Computed values

Task: estimate the DFT-PBEsol result for Hg2Zn2TeSSe2 (R3m) (1 + 1 superlattice).
Answer: formation energy per atom -0.35 eV atom⁻¹

Q: What does MACE-MPA-0 (machine-learned potential) give for Co2NiPdSi3Ge (Pm) (1 + 1 superlattice)?
A: The formation energy per atom is -0.45 eV atom⁻¹.